Simulation summary

According to HSE06 + spin-orbit coupling, monoclinic SnCdCu₂Se₂S₂ [C2] has a undoped Seebeck coefficient (600 K) of -464 μV/K and a undoped Seebeck coefficient (900 K) of -293 μV/K. According to r2SCAN meta-GGA, orthorhombic Rb₂O₂H₂SeCl₄ [Cmc2₁] has a rms displacement at 298 K (Cl, a) of 0.172 Å, a rms displacement at 298 K (Cl, b) of 0.166 Å and a rms displacement at 298 K (Cl, c) of 0.191 Å. At the r2SCAN + spin-orbit coupling level, p-type carriers in rhombohedral ordered Mg₀.₇₅Zn₀.₂₅O [R3̄m] shows a Seebeck coefficient at 600 K (doping 1e+18 per cm³) of 781 μV/K, a Seebeck coefficient at 600 K (doping 1e+19 per cm³) of 582 μV/K, a Seebeck coefficient at 600 K (doping 1e+20 per cm³) of 385 μV/K and a Seebeck coefficient at 600 K (doping 1e+21 per cm³) of 195 μV/K. According to r2SCAN meta-GGA, the O(1s) photoemission peak of lithium niobate-type magnesium titanium trioxide (reference: IrO2, in space group 136) has a binding energy from the valence band top of 527.50 eV, a binding energy shift of -2.50 eV, an initial state part of the shift of -4.01 eV and a screening part of the shift of 1.51 eV. According to r2SCAN+rVV10 and r2SCAN, tetragonal BiSr₂Ba₂SbO [I4mm] has a largest longitudinal e of 1.02 C/m², a largest longitudinal d of 17.6 pC/N, a largest shear d of 16.2 pC/N, a size of hydrostatic d of 10.2 pC/N, a largest longitudinal g of 62.8 mV m/N and a largest thickness coupling k2 of 5.6 %. At the r2SCAN+rVV10 level, monoclinic V₂CrS₆ [P2/c] (temp. 600 K) shows a median free path (heat carriers) of 26 nm, a median speed (heat carriers) of 2.9 km/s and a median lifetime (heat carriers) of 7.9 ps. At the r2SCAN+rVV10 level, orthorhombic MnZnBaTe₃ [Cmcm] shows a rms displacement at 298 K (Mn, a) of 0.131 Å, a rms displacement at 298 K (Mn, b) of 0.154 Å, a rms displacement at 298 K (Mn, c) of 0.135 Å, a rms displacement at 298 K (Te, a) of 0.114 Å, a rms displacement at 298 K (Te, b) of 0.119 Å and a rms displacement at 298 K (Te, c) of 0.115 Å. According to r2SCAN meta-GGA, cubic BeCd₃S₄ [P4̄3m] (temp. 600 K) has a cubic forces at classical thermal displacements percent of harmonic of 29, a four phonon percent of heat carrying phonons scattering of 24 and a tunnelling percent of conductivity of 5.